Li_i at the core of the undissociated screw dislocation in Ge (space group Fd3̄m, #227) (Burgers vector 1/2⟨110⟩, line along ⟨110⟩, core structure: glide set, reconstructed with a double period, one defect per 16.1 Å of line) was studied in r²SCAN, where its dNN(Li) at the dislocation core, q = +1 equals 2.78 Å, its q_Löwdin(Li) at the dislocation core, defect charge q = +1 equals 0.75 e, its distance of the lowest-energy site from the dislocation core centre, charge state +1 equals 1.5 Å and its excess Voronoi volume of its most stable site in the clean dislocation core, for charge state +1 equals 5.4 %.